{"formula": "hydroxylated monoclinic HfO2(-111), with 2.3 terminal OH, 2.3 bridging OH and 2.3 H2O per nm²", "case": "surface Hf atom (bonded to 6 O, and to Cl of the adsorbate; 2.4 Å below the adsorbate-free surface's top heavy atom) beside reacted HCl (split into Cl (on Hf) and H (on O)), coverage 0.76 per nm²", "xc": "r2SCAN ΔSCF on r2SCAN+rVV10 geometries", "remark": "its lab check passed, but had no case like this; its calibration, in a metal, may not carry over; other products may be lower; less sure for a transition metal in a compound", "EB(Hf 4f7/2) (adsorbate-free surface E_vac = 0, calibrated to one experimental line) [eV]": 21.09}